Computed values

We ran r²SCAN on the (10-10) surface of LaTaSi3 (P63/mmc) and found that its work function is 3.92 eV. We ran r²SCAN on the (10-10) face of D019 GaFe₃ (P6₃/mmc) and found that its work function is 4.62 eV. When the (102) face of orthorhombic Ti₂MgN₃ (Pnma) is calculated with r²SCAN, the work function is 2.81 eV. We ran r²SCAN on the (100) surface of NdSbSe (Pnma) and found that its work function is 5.05 eV. We ran r²SCAN on the (310) face of tetragonal TaZr₄N₄ (I4/m) and found that its work function is 2.64 eV. When the (10-11) face of Nowotny phase Nb₅Si₃N is calculated with r²SCAN, the work function is 3.91 eV. When the (11-22) face of hexagonal ZnZr₅Sb₃ (P6₃/mcm) is calculated with r²SCAN, the work function is 3.82 eV. When the (111) face of cubic CdHf₃N (Pm-3m) is calculated with r²SCAN, the work function is 4.44 eV. We ran r²SCAN on the (101) face of tetragonal Nb₅Si₄ (P4₁2₁2) and found that its work function is 4.69 eV. When the (310) face of monoclinic Sc₆As₂S (C2/m) is calculated with r²SCAN, the work function is 3.39 eV. When the (123) surface of Fe5Co6Al (Immm) is calculated with r²SCAN, the work function is 4.87 eV. We ran GGA-PBEsol on the (001) face of tetragonal Ir₂SrGe₂ (I4/mmm) and found that its work function is 1.84 eV.